First-principles data

EuPdP (P63/mmc); r²SCAN; shear modulus of elasticity 40 GPa; Young's modulus E 104 GPa
NaU3O8 (R-3); r2SCAN+U; shear modulus of elasticity 44 GPa; Young's modulus E 118 GPa
thulium(III) telluride (R-3m), non-spin-polarized; r2SCAN+rVV10; shear modulus of elasticity 17.5 GPa; Young's modulus E 43.5 GPa
tribarium silicate (I4/mcm); r²SCAN; shear modulus of elasticity 40 GPa; Young's modulus E 103 GPa
Ti2VC3 (Immm); r²SCAN; shear modulus of elasticity 210 GPa; Young's modulus E 505 GPa
KTl(CO3)2 (R-3); r2SCAN+rVV10; shear modulus of elasticity 20 GPa; Young's modulus E 53 GPa
fluorite-type nickel disilicide; r²SCAN; shear modulus of elasticity 58 GPa; Young's modulus E 156 GPa
lithium aluminate (P41212); r²SCAN; shear modulus of elasticity 55 GPa; Young's modulus E 139 GPa
YSiF (Cmcm); r²SCAN; shear modulus of elasticity 61 GPa; Young's modulus E 153 GPa
V8O (P42/mnm); r²SCAN; shear modulus of elasticity 69 GPa; Young's modulus E 187 GPa
bismuth triborate (C2); r2SCAN+rVV10; shear modulus of elasticity 38 GPa; Young's modulus E 93 GPa
KRe3O2N4 (Cm); r2SCAN+rVV10; shear modulus of elasticity 52 GPa; Young's modulus E 135 GPa
C14 CeOs2; GGA-PBE; shear modulus of elasticity 27.3 GPa; Young's modulus E 79 GPa
palladium dioxide (Pbcn); GGA-PBE; shear modulus of elasticity 83 GPa; Young's modulus E 217 GPa
Pd4In (I4/m); r²SCAN; shear modulus of elasticity 49 GPa; Young's modulus E 133 GPa
Ti3Hg2Cd3B4 (P-6m2); r²SCAN; shear modulus of elasticity 43 GPa; Young's modulus E 113 GPa
Al3BO6 (P21); r²SCAN; shear modulus of elasticity 146 GPa; Young's modulus E 362 GPa
ScTiC2 (R-3m); GGA-PBE; shear modulus of elasticity 118 GPa; Young's modulus E 295 GPa
CdTi(BO3)2 (P63/m); r²SCAN; shear modulus of elasticity 50 GPa; Young's modulus E 134 GPa
Ni4CuAl3 (R-3m); r²SCAN; shear modulus of elasticity 53.6 GPa; Young's modulus E 146 GPa
Ta2BC (Cmcm); r²SCAN; shear modulus of elasticity 179.1 GPa; Young's modulus E 448 GPa
LaCoAl2 (Cmcm); r²SCAN; shear modulus of elasticity 44 GPa; Young's modulus E 109 GPa
ordered Rb1.5Na0.5BeF4 (P-3m1); r²SCAN; shear modulus of elasticity 20 GPa; Young's modulus E 51 GPa
lithium indium oxide (R-3m); r²SCAN; shear modulus of elasticity 50 GPa; Young's modulus E 130 GPa